Neutral interstitial Ar (Ar_i) in LaPt2Zn4 in #136 (28 atoms per supercell, pure elements as reference) was studied in MS-B86bl (remark: doubtful: it includes the strain energy of another functional's geometry), where its energy of formation equals 5.91 eV.